Formula  Symmetry  Functional  Result
Lu(SeO3)F  P21/c  the Bethe-Salpeter equation (on r²SCAN's bands)  total oscillator strength of the first bright exciton 1.59 per nm³; height of the lowest singlet exciton above the lowest triplet 923.4 meV; best-polarised oscillator strength of the first bright exciton 4.8 per nm³; binding energy of the lowest singlet exciton by the Bethe-Salpeter equation 1.162 eV; height of the first bright exciton above the lowest singlet 0.000 meV; separation of the lowest singlet from the first that isn't dark 0.000 meV
Mg3Si2O5(OH)4  #185  the Bethe-Salpeter equation (on r²SCAN's bands)  total oscillator strength of the first bright exciton 1.35 per nm³; height of the lowest singlet exciton above the lowest triplet 143.5 meV; best-polarised oscillator strength of the first bright exciton 2.0 per nm³; binding energy of the lowest singlet exciton by the Bethe-Salpeter equation 0.860 eV; height of the first bright exciton above the lowest singlet 9 meV; separation of the lowest singlet from the first that isn't dark 9 meV
Sb3O4Cl  #13  the Bethe-Salpeter equation (on r²SCAN's bands)  total oscillator strength of the first bright exciton 0.14 per nm³; height of the lowest singlet exciton above the lowest triplet 259.6 meV; best-polarised oscillator strength of the first bright exciton 0.4 per nm³; binding energy of the lowest singlet exciton by the Bethe-Salpeter equation 0.384 eV; height of the first bright exciton above the lowest singlet 0.000 meV
SrO2  #139  the Bethe-Salpeter equation (on r²SCAN's bands)  total oscillator strength of the first bright exciton 0.12 per nm³; height of the lowest singlet exciton above the lowest triplet 1106.9 meV; binding energy of the lowest singlet exciton by the Bethe-Salpeter equation 1.812 eV; height of the first bright exciton above the lowest singlet 0.000 meV
CsTlF3  #225  the Bethe-Salpeter equation (on r²SCAN's bands)  total oscillator strength of the first bright exciton 4.21 per nm³; height of the lowest singlet exciton above the lowest triplet 435.2 meV; binding energy of the lowest singlet exciton by the Bethe-Salpeter equation 0.962 eV; height of the first bright exciton above the lowest singlet 85 meV
RbScCl4  #63  the Bethe-Salpeter equation (on r²SCAN's bands)  total oscillator strength of the first bright exciton 0.24 per nm³; height of the lowest singlet exciton above the lowest triplet 93.6 meV; binding energy of the lowest singlet exciton by the Bethe-Salpeter equation 1.219 eV; height of the first bright exciton above the lowest singlet 180 meV
PSCl  #14  the Bethe-Salpeter equation (on r²SCAN's bands)  total oscillator strength of the first bright exciton 1.32 per nm³; height of the lowest singlet exciton above the lowest triplet 366.2 meV; best-polarised oscillator strength of the first bright exciton 4.0 per nm³; binding energy of the lowest singlet exciton by the Bethe-Salpeter equation 0.776 eV; height of the first bright exciton above the lowest singlet 97 meV
Sr2Ca4N3Cl3  #164  the Bethe-Salpeter equation (on r²SCAN's bands)  total oscillator strength of the first bright exciton 0.64 per nm³; height of the lowest singlet exciton above the lowest triplet 37.4 meV; best-polarised oscillator strength of the first bright exciton 1.0 per nm³; binding energy of the lowest singlet exciton by the Bethe-Salpeter equation 0.587 eV; separation of the first bright exciton from the lowest singlet 38 meV; separation of the lowest singlet from the first that isn't dark 38 meV
Rb2TlAsF6  #225  the Bethe-Salpeter equation (on r²SCAN's bands)  total oscillator strength of the first bright exciton 2.43 per nm³; binding energy of the lowest singlet exciton by the Bethe-Salpeter equation 0.419 eV; height of the first bright exciton above the lowest singlet 0.000 meV
Ca(OH)2  #164  the Bethe-Salpeter equation (on r²SCAN's bands)  total oscillator strength of the first bright exciton 5.45 per nm³; height of the lowest singlet exciton above the lowest triplet 193.7 meV; best-polarised oscillator strength of the first bright exciton 8.2 per nm³; binding energy of the lowest singlet exciton by the Bethe-Salpeter equation 0.941 eV; height of the first bright exciton above the lowest singlet 0.000 meV
Cs2SiOS2  #12  the Bethe-Salpeter equation (on r²SCAN's bands)  total oscillator strength of the first bright exciton 0.39 per nm³; height of the lowest singlet exciton above the lowest triplet 151.0 meV; best-polarised oscillator strength of the first bright exciton 1.2 per nm³; binding energy of the lowest singlet exciton by the Bethe-Salpeter equation 1.113 eV; height of the first bright exciton above the lowest singlet 251 meV; separation of the lowest singlet from the first that isn't dark 251 meV
cubic K2TeCl6  Fm-3m  the Bethe-Salpeter equation (on r²SCAN's bands)  total oscillator strength of the first bright exciton 1.66 per nm³; height of the lowest singlet exciton above the lowest triplet 1033.6 meV; binding energy of the lowest singlet exciton by the Bethe-Salpeter equation 0.733 eV; height of the first bright exciton above the lowest singlet 0.000 meV
LuBr3  P63/mmc  the Bethe-Salpeter equation (on r²SCAN's bands)  total oscillator strength of the first bright exciton 1.57 per nm³; height of the lowest singlet exciton above the lowest triplet 32.8 meV; best-polarised oscillator strength of the first bright exciton 4.7 per nm³; binding energy of the lowest singlet exciton by the Bethe-Salpeter equation 0.779 eV; height of the first bright exciton above the lowest singlet 332 meV
Al5AsO9  #147  the Bethe-Salpeter equation (on r²SCAN's bands)  total oscillator strength of the first bright exciton 1.44 per nm³; height of the lowest singlet exciton above the lowest triplet 928.9 meV; best-polarised oscillator strength of the first bright exciton 2.2 per nm³; binding energy of the lowest singlet exciton by the Bethe-Salpeter equation 1.029 eV; height of the first bright exciton above the lowest singlet 0.000 meV; separation of the lowest singlet from the first that isn't dark 0.000 meV
In(NH3)2F3  #12  the Bethe-Salpeter equation (on r²SCAN's bands)  total oscillator strength of the first bright exciton 3.37 per nm³; height of the lowest singlet exciton above the lowest triplet 662.3 meV; best-polarised oscillator strength of the first bright exciton 10.1 per nm³; binding energy of the lowest singlet exciton by the Bethe-Salpeter equation 1.286 eV; height of the first bright exciton above the lowest singlet 298 meV
Ba2LuNbO6  #225  the Bethe-Salpeter equation (on r²SCAN's bands)  total oscillator strength of the first bright exciton 2.85 per nm³; height of the lowest singlet exciton above the lowest triplet 163.9 meV; binding energy of the lowest singlet exciton by the Bethe-Salpeter equation 0.738 eV; height of the first bright exciton above the lowest singlet 218 meV